Calculated properties

Crystal & Space group & System & Functional & Remark & Result \\
\hline
monoclinic Mg-Y-Cu compound MgY3Cu8 & Cm & V_Cu⁰ (site 4 of 4), 36-atom cell & HSE12s & - & DOS near EF (about ±0.4 eV) 0.495 states/eV per atom \\
Be3Nb & R-3m & Hf substituting for Nb (16-fold site), 1 in 12 & HISS & doubtful: the average over energy may be far from the value at the Fermi level itself, and can even change the other way & DOS near EF (about ±0.4 eV) 0.201 states/eV per atom \\
MnRuCoSn & F-43m & - & PBEsol & - & DOS near EF (about ±0.4 eV) 0.760 states/eV per atom; spin polarization near the Fermi level 64.73 %; maximum local spin moment 3.142 Bohr magnetons \\
cubic Rh3Bi2S2 (rhodium bismuth sulfide) & I213 & - & r2SCAN & - & DOS near EF (about ±0.4 eV) 0.481 states/eV per atom \\
Y4RuCu2Zn & R-3m & Fe substituting for Cu, 1 in 8 & HSE06 & - & DOS near EF (about ±0.4 eV) 0.506 states/eV per atom \\
tetragonal Au-Cu-Al compound Au5Cu4Al & P4/mmm & Hg_Au (next to 2 Au and 8 Cu), 1 in 20 & r2SCAN & - & DOS near EF (about ±0.4 eV) 0.275 states/eV per atom \\
Sc3PdNi2 & P4/mmm & - & LDA & - & DOS near EF (about ±0.4 eV) 0.704 states/eV per atom \\
SrAuSbSe3 & P21/m & - & PBEsol & - & DOS near EF (about ±0.4 eV) 0.102 states/eV per atom \\
hexagonal Pt-Ni-Cu compound Pt2Ni3Cu5 & P-6m2 & Au_Pt, 25% Au & PBEsol & - & DOS near EF (about ±0.4 eV) 0.998 states/eV per atom; maximum local spin moment 0.223 Bohr magnetons \\
TaNbSi2P2 & P4mm & neutral P vacancy (next to 1 Nb, 4 P and 4 Ta), 24-atom cell & r2SCAN & - & DOS near EF (about ±0.4 eV) 0.242 states/eV per atom \\
K2MnI3Cl3 & Fmm2 & - & N12 & - & DOS near EF (about ±0.4 eV) 0.219 states/eV per atom; spin polarization near the Fermi level -10.56 %; maximum local spin moment 2.854 Bohr magnetons \\
MgPd4As2 & P1 & neutral As vacancy (site 4 of 4), 28-atom cell & vdW-DF3-opt1 & - & DOS near EF (about ±0.4 eV) 0.407 states/eV per atom \\